Crystal & Symmetry & Method & Result \\
\hline
ScAl2N3 & Pmn21 & r²SCAN & clamped-ion dielectric permittivity ε(∞) 5.40; lowest zone-centre optical mode frequency 125 1/cm; highest Γ-point phonon frequency including LO–TO splitting 929 1/cm; mean infrared-active phonon frequency 374 1/cm \\
sodium disilicate & P2$_1$, monoclinic & r²SCAN & clamped-ion dielectric permittivity ε(∞) 2.30; min. optical phonon freq. 102 1/cm; highest Γ-point phonon frequency including LO–TO splitting 1174 1/cm; 1/ε$_∞$ − 1/ε_0 0.235 \\
CuAlGe2P4 & I-42m & HSE06+D3 & clamped-ion dielectric permittivity ε(∞) 10.45; lowest zone-centre optical mode frequency 108 1/cm; highest Γ-point phonon frequency including LO–TO splitting 490 1/cm \\
beta-K2SO4-type barium orthosilicate & - & r²SCAN & clamped-ion dielectric permittivity ε(∞) 3.35; lowest zone-centre optical mode frequency 48 1/cm; highest Γ-point phonon frequency including LO–TO splitting 979 1/cm; mean infrared-active phonon frequency 114 1/cm \\
LiBa$_3$Ta$_2$O$_5$(BO$_3$)$_2$F & Amm2, orthorhombic & r²SCAN & clamped-ion dielectric permittivity ε(∞) 3.58; lowest zone-centre optical mode frequency 56 1/cm; highest Γ-point phonon frequency including LO–TO splitting 1415 1/cm; lowest polar phonon frequency 68 1/cm; static birefringence 1.60 \\
BiInO3 & Pnma & r²SCANh & clamped-ion dielectric permittivity ε(∞) 5.37; lowest zone-centre optical mode frequency 69 1/cm; highest Γ-point phonon frequency including LO–TO splitting 612 1/cm \\
ordered In$_{0.5}$Al$_{0.5}$Sb & Pna2$_1$, orthorhombic & r²SCAN & clamped-ion dielectric permittivity ε(∞) 11.52 \\
Zr$_3$GeO$_8$ & I-42m, tetragonal & r²SCAN & clamped-ion dielectric permittivity ε(∞) 4.78; lowest zone-centre optical mode frequency 134 1/cm; highest Γ-point phonon frequency including LO–TO splitting 798 1/cm; mean infrared-active phonon frequency 195 1/cm \\
sodium ditungstate & C2, monoclinic & r²SCANh & clamped-ion dielectric permittivity ε(∞) 3.45; lowest zone-centre optical mode frequency 98 1/cm; highest Γ-point phonon frequency including LO–TO splitting 966 1/cm \\
ordered WSe$_{1.25}$S$_{0.75}$ & R3m, rhombohedral & r²SCAN & clamped-ion dielectric permittivity ε(∞) 11.38 \\
orthorhombic LaScO3 & Pnma & r²SCAN & clamped-ion dielectric permittivity ε(∞) 4.63; lowest zone-centre optical mode frequency 92 1/cm; highest Γ-point phonon frequency including LO–TO splitting 669 1/cm; mean infrared-active phonon frequency 178 1/cm \\
HfTiO4 & I41/amd & r²SCAN & clamped-ion dielectric permittivity ε(∞) 4.63; lowest zone-centre optical mode frequency 105 1/cm; highest Γ-point phonon frequency including LO–TO splitting 928 1/cm \\
Na$_3$TaSeS$_3$ & R3c, rhombohedral & r²SCAN & clamped-ion dielectric permittivity ε(∞) 4.51 \\
NaGeSi$_2$As$_3$ & P6$_3$, hexagonal & r²SCAN & clamped-ion dielectric permittivity ε(∞) 16.84; lowest zone-centre optical mode frequency 56 1/cm; highest Γ-point phonon frequency including LO–TO splitting 425 1/cm; mean infrared-active phonon frequency 99 1/cm \\
magnesium telluride & Fm-3m, cubic & HSEsol & clamped-ion dielectric permittivity ε(∞) 7.71; lowest zone-centre optical mode frequency 152 1/cm; highest Γ-point phonon frequency including LO–TO splitting 259 1/cm \\
Rb$_3$LuGe$_2$O$_7$ & P6$_3$/mmc, hexagonal & r²SCANh & clamped-ion dielectric permittivity ε(∞) 2.83; lowest zone-centre optical mode frequency -53 1/cm; highest Γ-point phonon frequency including LO–TO splitting 933 1/cm \\